Q: What does r2SCAN+rVV10 give for the reaction O-H* + Ru(EtCp)2 → O-Ru(EtCp)* + EtCpH (Ru(EtCp)2 = bis(ethylcyclopentadienyl)ruthenium) at a full inhibitor layer of tris(dimethylamino)(methyl)silane (bound by SiMe(NMe2)3 + H* → SiC5H15N2* + C2H7N; 0.7 per nm²) on methylated amorphous SiO2 (a model of SiOCH), with 2.8 Si-CH3 and 1.4 OH per nm² (1.45 nm² cell) (remark: not checked against measurements; one patch of a glass that a learned potential made; the slab may have a lower form)?
A: The transition-state energy (relative to the separated reactants) is 1.76 eV, the activation barrier (from the adsorbed state) is 2.47 eV, the shift of the transition-state energy by the inhibitor (inhibited less uninhibited surface, each at its best site) is 0.57 eV, the reaction energy (from the separated reactants to the adsorbed products) is 1.00 eV and the reaction energy (from the separated reactants to the separated products) is 2.51 eV.